Simulation summary

According to rev-vdW-DF2, NEtMe2 adsorbed on bare Cu(111) (coverage 1.14 per nm², intact) has a minimum N-Cu distance between adsorbate N and surface Cu of 2.28 Å.